Calculated properties

DFT (r2SCAN) run on Sr2TiGeO6 [#225] finished: crystallographic density D_x = 5.69 g/cc, crystal binding energy relative to isolated atoms = 5.90 eV atom⁻¹
DFT-PBEsol run on Rb4InHf3SbO12 [#156] finished: crystallographic density D_x = 7.28 g/cc, energy above the lowest-energy combination of other phases = 9 meV per atom